CCH<sub>2</sub>CHC* → CCHCHC* + H* on Rh(211) by rev-vdW-DF2 (remark: this method missed its lab check) -> activation barrier from the adsorbed reactant 0.63 eV
the reaction WBr* → W* + Br* on W(110) by RPBE//rev-vdW-DF2 -> activation barrier from the adsorbed reactant 0.54 eV
bond scission in Al(C<sub>2</sub>H<sub>5</sub>)<sub>3</sub>* to give Al(C<sub>2</sub>H<sub>5</sub>)<sub>2</sub>* and C<sub>2</sub>H<sub>5</sub>* on Al-terminated θ-CuAl<sub>2</sub>(001) with a pre-existing acac adlayer of 2.2 ligands per nm², 1.83 nm² cell, acac: acetylacetonate by RPBE//rev-vdW-DF2 (remark: the surface itself rearranges; the layer rearranges into a higher form than its reference, and a lower one may exist; the layer has a lower arrangement that the search missed; only an estimate, as no saddle converged; the reactant is unbound in this method, so this means little) -> activation barrier from the adsorbed reactant 1.01 eV
elementary step Ru(cyclo[C(CH<sub>2</sub>CH<sub>2</sub>)CHCHCHCHCH])(CH<sub>2</sub>CHCHCH<sub>2</sub>)(ads) → Ru(CH<sub>2</sub>CHCHCH<sub>2</sub>)(ads) + cyclo[C(CH<sub>2</sub>CH<sub>2</sub>)CHCHCHCHCH](ads) on the Ru(10-15) surface by optB88-vdW//rev-vdW-DF2 (remark: the same calculation in rev-vdW-DF2 missed its lab check; a bond is so stretched that an adsorbate may be little more than its pieces; the barrier may be too low, as DFT didn't follow the whole path) -> activation barrier from the adsorbed reactant 0.32 eV
CH<sub>3</sub>C(CH)(CH<sub>3</sub>)NH<sub>2</sub>* → CH<sub>3</sub>C(C)(CH<sub>3</sub>)NH<sub>2</sub>* + H* on Co(0001) by optB88-vdW//rev-vdW-DF2 (remark: the same calculation in rev-vdW-DF2 missed its lab check) -> activation barrier from the adsorbed reactant 0.31 eV
O–P bond scission of PO* to O* + P* over the Al termination of RuAl(100) by optB88-vdW//rev-vdW-DF2 (remark: the same calculation in rev-vdW-DF2 missed its lab check) -> activation barrier from the adsorbed reactant 0.35 eV
reaction Mo(N(CH3)2)4* → Mo(N(CH3)2)3* + N(CH3)2* on Mo(110) precovered with 24.0 B per nm², 1.75 nm² cell by optB88-vdW//rev-vdW-DF2 (remark: the same calculation in rev-vdW-DF2 missed its lab check on clean surfaces' barriers; the saddle has no imaginary mode on a rigid slab; the surface itself rearranges; the search may have missed a lower arrangement of the layer; the top lies below the separated reactants or products) -> activation barrier from the adsorbed reactant -0.04 eV, energy of the transition state relative to the gas-phase reactant -4.31 eV
surface decomposition of (CH<sub>3</sub>)<sub>3</sub>CNH<sub>2</sub>* to (CH<sub>3</sub>)<sub>3</sub>CNH* + H* on the Al termination of Al<sub>3</sub>Ta(110) by optB88-vdW//rev-vdW-DF2 (remark: the same calculation in rev-vdW-DF2 missed its lab check) -> activation barrier from the adsorbed reactant 1.20 eV, energy of the transition state relative to the gas-phase reactant -0.03 eV